Simulation summary

[GGA-PBEsol] Nb1 O4 W1 [Cmmm], (010) surface, slab thickness = 3.5 Å: work function = 5.13 eV
[GGA-PBEsol] As1 Cd2 Cl1 [P3m1], (11-20) surface, slab thickness = 8.9 Å: ionization energy = 5.19 eV
[MACE-MPA-0 (machine-learned potential)] Cd1 O7 Si2 Sn1 [C2]: volume = 12.4 Å³/atom
[HSE06@PBE] Bi1 In1 S3, Ge_In center in a sheet, 1 of 7 replaced (remark: doubtful): computed widest gap near the Fermi level = 0.782 eV